Computed values

Q: What does r2SCAN give for La4Ge3S12 (No. 161) (evaluated at temperature T = 300 K)?
A: The frequency below which heat is carried (50%) is 38 cm-1 and the frequency below which heat is carried (90%) is 116 cm-1.

Task: estimate the r2SCAN result for NbPd2 (No. 71).
Answer: resistivity rise at 300 K 0.36 % per K, resistivity at 77 K 1.9 μΩ cm, resistivity of 8nm wire along best of three axes at 300 K 16 μΩ cm, current weighted mean free path at 300 K 8.0 nm, Drude lifetime at 300 K 11 fs and electronic thermal conductivity by Wiedemann Franz at 300 K 59 W/(m K)

Q: What does HSE06 with spin–orbit coupling give for La2OTe2 (No. 72)?
A: The undoped conductivity over relaxation time (c, 300 K) is 1.8e-05 ×10¹⁸ per Ω m s, the undoped conductivity over relaxation time (c, 600 K) is 0.014 ×10¹⁸ per Ω m s and the undoped conductivity over relaxation time (c, 900 K) is 0.17 ×10¹⁸ per Ω m s.

Q: What does r²SCAN+rVV10 give for Ba3Mg2Cu2Sb4 (No. 164)?
A: The isochoric specific heat at 298 K is 0.247 J/(g K).

Q: What does HSE06 with spin–orbit coupling give for holes in Sr3SeO6 (No. 14) (remark: The holes are so heavy that they may hop rather than move in bands, which the calculation assumes)?
A: The Seebeck coefficient at 300 K (doping 1e+18 per cm³) is 780 μV/K, the Seebeck coefficient at 300 K (doping 1e+19 per cm³) is 582 μV/K, the Seebeck coefficient at 300 K (doping 1e+20 per cm³) is 384 μV/K and the Seebeck coefficient at 300 K (doping 1e+21 per cm³) is 191 μV/K.

Q: What does HSE06 with spin–orbit coupling give for holes in HfCoP (No. 62)?
A: The Seebeck coefficient at 600 K (doping 1e+18 per cm³) is -35 μV/K, the Seebeck coefficient at 600 K (doping 1e+19 per cm³) is -34 μV/K, the Seebeck coefficient at 600 K (doping 1e+20 per cm³) is -22 μV/K and the Seebeck coefficient at 600 K (doping 1e+21 per cm³) is 64 μV/K.

Q: What does r²SCAN with spin–orbit coupling give for holes in BaMg5Si3 (No. 63) (remark: The undoped crystal's own electrons and holes change the coefficient by 10 μV/K or more up to 10¹⁹ per cm³ at 300 K, up to 10²⁰ at 600 K and up to 10²⁰ at 900 K, and the second set's often at heavier doping and lower temperature too. Those values, of which some even have their sign reversed, hang on the overlap, and on giving electrons and holes the same relaxation time. r2SCAN can close a real gap. HSE06 gives these bands a gap of 0.07 eV)?
A: The Seebeck coefficient at 900 K (doping 1e+18 per cm³) is -7 μV/K, the Seebeck coefficient at 900 K (doping 1e+19 per cm³) is 0 μV/K, the Seebeck coefficient at 900 K (doping 1e+20 per cm³) is 62 μV/K and the Seebeck coefficient at 900 K (doping 1e+21 per cm³) is 88 μV/K.

Task: estimate the HSE06 with spin–orbit coupling result for Zr3Ni2Pd2Sb4 (No. 6).
Answer: undoped carriers of each sign (300 K) 4.7e+20 per cm³, undoped carriers of each sign (600 K) 5.5e+20 per cm³ and undoped carriers of each sign (900 K) 6.7e+20 per cm³

Task: estimate the r2SCAN result for BaRhAsO6 (No. 149) (evaluated at temperature T = 600 K).
Answer: frequency below which heat is carried in 100 nm grains (50%) 76 cm-1 and frequency below which heat is carried in 100 nm grains (90%) 249 cm-1

Q: What does r2SCAN give for sulvanite-type Cu3TaSe4 (P-43m) (remark: signs depend on the cell's orientation)?
A: The Pockels coefficient (r41) is 0.68 pm/V.

Q: What does r2SCAN give for SrAl4S7 (No. 31) (evaluated at temperature T = 300 K)?
A: The frequency below which heat is carried in 100 nm grains (50%) is 103 cm-1 and the frequency below which heat is carried in 100 nm grains (90%) is 423 cm-1.

Task: estimate the r²SCAN+U result for TiVO4 (Pmn21) (at 600 K).
Answer: lattice thermal conductivity within one 100 nm grain (a) 5.5 W/(m K), lattice thermal conductivity within one 100 nm grain (b) 5.7 W/(m K) and lattice thermal conductivity within one 100 nm grain (c) 2.8 W/(m K)

Q: What does r²SCAN+rVV10 give for W3Te2Se2S2 (No. 156)?
A: The energy of formation is -0.47 eV per atom.

Q: What does HSE06 with spin–orbit coupling give for holes in La2Hf2O7 pyrochlore?
A: The Seebeck coefficient at 900 K (doping 1e+18 per cm³) is 778 μV/K, the Seebeck coefficient at 900 K (doping 1e+19 per cm³) is 580 μV/K, the Seebeck coefficient at 900 K (doping 1e+20 per cm³) is 384 μV/K and the Seebeck coefficient at 900 K (doping 1e+21 per cm³) is 196 μV/K.

Q: What does r²SCAN and r²SCAN+rVV10 give for NbN2F5 (No. 44)?
A: The largest Pockels coefficient is 2.33 pm/V, the largest n3r is 6.82 pm/V and the largest n3r over the permittivity along the field is 1.53 pm/V.

Q: What does r²SCAN with spin–orbit coupling give for holes in MgZn3W4O16 (No. 3)?
A: The Seebeck coefficient at 300 K (doping 1e+18 per cm³) is 735 μV/K, the Seebeck coefficient at 300 K (doping 1e+19 per cm³) is 536 μV/K, the Seebeck coefficient at 300 K (doping 1e+20 per cm³) is 339 μV/K and the Seebeck coefficient at 300 K (doping 1e+21 per cm³) is 148 μV/K.